DFT results

- uncovered (111) face of CoSi₂ with a terminal silicon–cobalt–silicon trilayer, surface Si atom (bonded to 3 Co and 3 Si, and to O of the adsorbate; 0.1 Å below the adsorbate-free surface's top heavy atom; one of 3 alike) beside intact adsorbed Ti(OMe)4, adsorbate coverage of 0.91 per nm²: r2SCAN+rVV10 smallest bond length d(Si–Co) 2.26 angstrom, max. Si-Co bond distance 2.27 angstrom, d_Si-Si 2.57 angstrom, length of the Si-O bond to the adsorbed species 1.78 angstrom